Computed values

BaRuIrAs2 [I-4m2] by DFT (PBEsol) => electronic DOS in a window of about ±0.4 eV centered on the Fermi energy 0.451 states/eV per atom
GaAlPAs [Pmm2], neutral Ga-on-As antisite, vs. pure elements, 32 atoms/cell by DFT-LDA (remark: doubtful: it includes the strain energy of another functional's geometry) => formation energy 2.67 eV
SrWF5 [C2/c], Mo substitutional on W, 1 out of 4 by HSE06 hybrid DFT (remark: doubtful: a hybrid seldom loses a moment, so this one has probably kept a false state from its start) => computed maximum gap around the Fermi energy 3.034 eV, computed HOMO-LUMO energy gap ΔE_HL 3.034 eV, net spin magnetization integrated over the cell 0.000 Bohr magnetons, largest atomic spin magnetic moment 2.607 Bohr magnetons
M'-YTaO4 [P2/c], Gd substituting for Ta, 1 in 4 by r2SCAN meta-GGA => net spin magnetization integrated over the cell 5 Bohr magnetons, largest atomic spin magnetic moment 6.701 Bohr magnetons